{"formula": "AuPt3Th4", "sg": "Imm2", "xc": "DFT (r2SCAN)", "width of the photon-energy range with hyperbolic dispersion [eV]": 0.00, "mean imaginary part of the interband dielectric function from 800 to 2500 nm": 37}
{"formula": "ZnMgGeO4", "sg": "Imma", "xc": "DFT (r2SCAN)", "m*_h,a [m_0]": 0.95, "hole effective mass along b [m_0]": 4.2, "hole effective mass along the c axis [m_0]": 6.0}